Compound; Case; Theory; Remark; SAM thickness (uncoated surface's top atom to molecules' top atom, H atoms excluded) [angstrom]
bare Cu(100); ordered monolayer of the phosphonic acid C6H7O3P (R-PO(OH)2 → RPO3H* + ½ H2, R = phenyl), 4.51 molecules per nm², 2 per cell; rev-vdW-DF2; this kind of calculation missed its lab check; 7.2